Fe₄Co₃Pt [P4/mmm, tetragonal] by PET-OMat-S (machine-learned potential) -> elastic modulus C44 110.7 GPa
FeCo₂Ni [P4/mmm, tetragonal] by r²SCAN -> magnetic moment per atom 1.7 μB/atom
HFeO2 [P-1], at 4 GPa by r2SCANh -> calculated VBM–CBM gap 2.5 eV
NiZrF₆ [Fm3̄m, cubic] by MACE-MPA-0 (machine-learned potential) -> V/N 17 Å³ per atom
PtNiSi [F4̄3m, cubic], at 15 GPa by PET-OMat-S (machine-learned potential) -> lowest zone-center optical phonon frequency (negative if imaginary) 218.9 1/cm
IrPtGeSi [Pm, monoclinic], under biaxial strain of -1.5% in the (001) plane by GGA-PBE -> maximum distance from Si to its first-shell neighbors 2.884 Å, strain component in the direction normal to (001) 1.538 %
Zr3GeO8 [I-42m], +1.6% biaxial strain in the (001) plane by GGA-PBE -> strain component in the direction normal to (001) -1.050 %
Ga₃Al₃N₄As₂ [Cm, monoclinic] by GGA-PBE -> V/N 15 Å³ per atom
Pb₂ZrNbO₆ [R3m, rhombohedral] by SevenNet-l3i5 (machine-learned potential) -> V/N 15 Å³ per atom
h-BN [P63/mmc] by DFT-LDA -> Hill shear modulus 97.55 GPa, Hill-averaged Young's modulus 239.7 GPa, energy difference ΔE with respect to the P6̄m2 phase 2.14 meV atom⁻¹ [experiment: Young's modulus 84 GPa (hexagonal, ceramic); BN (cubic (c-BN), F-43m): shear modulus 405 GPa]
1T-palladium ditelluride, under biaxial strain of +1.2% in the (0001) plane by GGA-PBE -> density of electronic states g(E) within roughly 0.2 eV on either side of the Fermi level 0.478 states/eV per atom, ⟨vF⟩ 6.091 10⁵ m/s, ΔE vs. the undeformed cell 2.654 meV atom⁻¹, direction-averaged in-plane stress σip (positive for tension) 1.339 GPa
K₂O₆BrCl [Cm, monoclinic] by GGA-PBE -> direction-averaged hole mass mh (harmonic mean) 1.808 mₑ
cadmium iodide, 2D slab, biaxially strained in plane by +4% by GGA-PBEsol -> lowest zone-center optical phonon frequency (negative if imaginary) 50.58 1/cm
ordered Sn₀.₅Ge₀.₅Te [C2/m, monoclinic], under biaxial strain of -1.5% in the (100) plane by PET-MAD-S 1.6 (machine-learned potential) -> V/N 29 Å³ per atom
Na3CuO2 [Ibam], -2.4% biaxial strain in the (001) plane by GGA-PBEsol -> V/N 13 Å³ per atom
Ga5P4As [R3m] by r²SCAN -> electron effective mass 0.31 mₑ